formula  space group  method  remark  total magnetic moment per atom [μ_B/atom]
CdGaPS  No. 160  r2SCANh  -  0.00
NiAs2S4  P21/c  HSE06+D3  -  0.00
SnGeO₄  No. 13  r2SCAN meta-GGA  -  0.00
Mn₂FeC  No. 14  r2SCAN meta-GGA  -  0.51
PdCu3  I4/mmm  r2SCAN meta-GGA  -  0.00
Y2W3O12  Pba2  r2SCAN meta-GGA  -  0.00
HoTa₃O₆  No. 182  r2SCAN meta-GGA  4f moments left out  0.00
LiPt2Al4  R-3m  r2SCAN meta-GGA  -  0.00
Sc2HfO5  C2/c  r2SCAN meta-GGA  -  0.00
HfNb₅InSb  No. 25  DFT (PBEsol)  -  0.00
LiBaAgSiTe₄  No. 82  r2SCAN meta-GGA  -  0.00
ScGa₂Al  No. 123  r2SCAN meta-GGA  -  0.00
RbKBaCu  No. 164  r2SCAN meta-GGA  -  0.00
Cu2Pd3O8  C2/m  r2SCAN+U  -  0.00
ScAlTeO6  P321  r2SCAN meta-GGA  -  0.00
Ge(SeO3)2  P-3  r2SCAN+rVV10  -  0.00
Sn2GeAs2  R-3m  vdW-DF3-opt2  -  0.00
Rb2NaTlZn6O8  P21  r2SCAN meta-GGA  -  0.00
Ag₅Te₄  No. 25  r2SCAN meta-GGA  -  0.00
MgGe(BO₃)₂  No. 148  r2SCAN meta-GGA  -  0.00
SrCa₃Si₈  No. 164  r2SCAN meta-GGA  -  0.00
AgHgGaSe3  C2221  r2SCAN+rVV10  -  0.00
Hg₃Cd₃Zn₂S₈  No. 160  r2SCAN+rVV10  -  0.00
TiS3  P21/m  r2SCAN+rVV10  -  0.00
TbBeGeH  No. 129  r2SCAN meta-GGA  4f moments left out  0.00
LiBiSe₂  No. 164  r2SCAN+rVV10  -  0.00
anhydrous calcium sulfate (CaSO₄)  No. 141  r2SCAN meta-GGA  -  0.00
TaWC₂  No. 194  r2SCAN meta-GGA  -  0.00
Pd₃Au₂Cd  No. 12  r2SCAN meta-GGA  -  0.00
LiAgSe  P4/mmm  r2SCAN+D4  -  0.00
KLiSi₂  No. 142  r2SCAN meta-GGA  -  0.00
K₄Sr₁₂Sn₇Bi₁₂  No. 218  r2SCAN+rVV10  -  0.00